Calculated properties

Task: estimate the scalar-relativistic MP2 result for an isolated neutral Ge–Br atom pair (lowest state found, referenced to the free atoms) (remark: not checked against measurements).
Answer: interatomic potential energy U(r) at r = 1.1 Å 80.31 eV, interatomic potential energy U(r) at r = 1.2 Å 52.04 eV, interatomic potential energy U(r) at r = 1.3 Å 33.21 eV, interatomic potential energy U(r) at r = 1.4 Å 20.50 eV, interatomic potential energy U(r) at r = 1.5 Å 11.92 eV and interatomic potential energy U(r) at r = 1.6 Å 6.165 eV

Task: estimate the B2GP-PLYP-D3(BJ)//ωB97X-D3(BJ) result for the gas-phase dissociation Ti(C5Me5)(OMe)3 → Ti(C5Me5)(OMe)2 + OCH3 (remark: not checked against measurements).
Answer: ΔE_diss(0 K) 3.90 eV

Q: What does rev-vdW-DF2 + harmonic transition-state theory give for inward diffusion of C at the Ir(100) surface (1.7 C atoms/nm², from its most stable site up to 2.15 Å deep to that 2.15 to 4.3 Å deep) (remark: the real surface reconstructs, unlike this one)?
A: The log₁₀ k (T = 200 °C, k in s⁻¹) is -6.3, the log₁₀ k (T = 300 °C, k in s⁻¹) is -3.0 and the log₁₀ k (T = 400 °C, k in s⁻¹) is -0.7.

Q: What does DD-r2SCAN give for the F_O-F_i associate in monoclinic hafnium oxide (lowest-energy structure taken separately for each charge) (remark: not checked against measurements)?
A: The Ω_rel at q = 0 is 0.6 Å3, the formation energy sensitivity to equibiaxial tensile strain in the (001) plane for the defect with charge 0, ∂E_form/∂ε is 35 meV/% and the strain derivative of the defect formation energy under uniaxial tension along [100], charge state 0 is 42 meV/%.

Task: estimate the transition-state theory on optB88-vdW//r2SCAN+rVV10 result for RuO4 adsorbed on a full inhibitor layer of trichloro(propyl)silane (bound by Si(nPr)Cl3 → SiC3H7Cl* + 2 Cl*; 1.3 per nm²), less one molecule per cell, on bare (0001) face of ruthenium (1.57 nm² periodic slab, gas held at 10 Pa) (remark: not checked against measurements; with estimated vibrations).
Answer: log10 θ_eq of the intact molecule at 250 °C, neglecting reactions 0.0

Task: estimate the r2SCAN ΔSCF on r2SCAN+rVV10 geometries result for an O atom (bonded to Mo) of intact adsorbed MoOCl4 on surface of dried amorphous SiO2, with exposed Si atoms under strain and 1.4 free OH per square nanometre (surface concentration Γ = 0.69 nm⁻²) (remark: its lab check passed, but had no case like this; one small patch, and a learned potential made the glass; the surface is metastable, as it has a lower form; at best metastable, as a reacted form is lower).
Answer: ΔBE_initial(O 1s) vs. substrate peak 2.41 eV

Task: estimate the DFT (r2SCAN) result for V_O in amorphous In-Ga-Zn-O (In:Ga:Zn = 2:1:3 at. ratio) (162-atom model no. 1, E_F = E_CBM, chemical potential from ½O2) (remark: a learned potential made the glass; not checked against measurements; the neutral vacancy may ionise in a larger cell).
Answer: min. E_f over sites (charge state 0) 2.39 eV

Task: estimate the optB88-vdW//rev-vdW-DF2 result for SiClCH3 adsorbed on Ni-terminated δ-Ni2Si(100) (axes b < a < c) (remark: the same calculation in rev-vdW-DF2 missed its lab check; some starts fell apart, so it may be short-lived).
Answer: E_f (vs. CH4(g), SiH4(g), HCl(g), H2(g)) -1.80 eV

Q: What does PBEsol + non-self-consistent spin-orbit coupling on rescaled r2SCAN geometries give for a free-standing (10-10) slab, 1.12 nm thick, of palladium silicide [#189] (14 atomic planes, both surfaces ending in Pd 0.34 Å above the adjacent Si plane as cut)?
A: The N(E_F) is 0.237 states/(eV atom).

Task: estimate the r2SCAN+rVV10 result for a C atom (bonded to 3 H and In; one of 3 alike) of intact adsorbed InMe3 on clean TiN(100) (surface concentration Γ = 0.86 nm⁻²).
Answer: smallest bond length d(C–H) 1.09 Å, largest bond length d(C–H) 1.10 Å, carbon–indium bond length 2.19 Å and vertical position with respect to the top non-H surface atom prior to adsorption 2.9 Å

Q: What does harmonic transition-state theory on r2SCAN+rVV10//rev-vdW-DF2 give for the reaction HCHO* → HCO* + H* on Rh(211) (remark: the same calculation in rev-vdW-DF2 missed its lab check on barriers; the slab's lower magnetic state isn't used)?
A: The log10 k_fwd (s⁻¹) at 200 °C is 12.4, the log10 k_fwd (s⁻¹) at 300 °C is 12.5, the log10 k_fwd (s⁻¹) at 400 °C is 12.6, the base-10 logarithm of the per-site reverse rate constant in s⁻¹ at 300 °C and unit coverages is 5.9 and the log10 of the reactive uptake coefficient per gas-surface collision at T = 300 °C is 0.0.

Task: estimate the r2SCAN+rVV10 result for HNEtMe adsorbed on bare Mo(110) (coverage 0.89 per nm², intact).
Answer: shortest N(adsorbate)-Mo(surface) bond length 2.34 Å and largest change in carbon-nitrogen bond length on adsorption 0.032 Å

Task: estimate the a collision-limit estimate on ωB97M(2)//PBE0-D3(BJ) result for the gas-phase reaction YCl2(NHMe) → YCl2 + NHMe (remark: not checked against measurements).
Answer: log10 of an upper bound on the high-pressure rate constant in s⁻¹ at 200 °C -24.1, log10 of an upper bound on the high-pressure rate constant in s⁻¹ at 300 °C -16.6 and log10 of an upper bound on the high-pressure rate constant in s⁻¹ at 400 °C -11.4

Q: What does HISS give for V_O near the Al2O3/Si(001) interface (0.2 Å into the amorphous Al2O3 from interface 1, the upper (001) face of Si against Al2O3, total charge 0, reaction: among the atoms of the O vacancy + H2, a step that breaks Si-Si, Al-O, O-Al, O-Al and H-H and forms Si-H, Si-H, Si-H and Al-H) (remark: one path at one site in one model; a more direct path may be much lower; not checked against measurements)?
A: The energy of the transition state with respect to the neutral site plus free H2 is 2.19 eV.

Task: estimate the r2SCAN-D4//ωB97X-D3(BJ) result for the gas-phase ion-pair formation e⁻ + RhCp(CO)(CNMe) → RhCp(CNMe)⁻ + CO⁺ + e⁻ (CNMe: methyl isocyanide) (remark: not checked against measurements).
Answer: minimum energy thermochemically required for the reaction at 0 K 15.17 eV

Task: estimate the PBE0-D3(BJ)/SMD//B3LYP-D4 result for the aqueous cleavage of the Si-O bond of Si((CH2)3NH2)(OH)2-OSiH3 (a cluster model of a low-k film or a silane's monolayer) by HF (extra explicit waters: 3, etchant: 1 M, mechanism: associative) (remark: this method missed its lab check).
Answer: Gibbs free energy of the reactant complex relative to the separated reactants at 25 °C -25.0 kJ/mol, G(TS1) − G(separated reactants) for Si–F formation at 25 °C 24.9 kJ/mol, Gibbs free energy change for forming the intermediate adduct from the separated reactants at 25 °C 16.9 kJ/mol, G(TS2) − G(separated reactants) for the Si–O bond-breaking step at 25 °C 33.0 kJ/mol and ΔG of the product complex vs. separated reactants (25 °C) -4.4 kJ/mol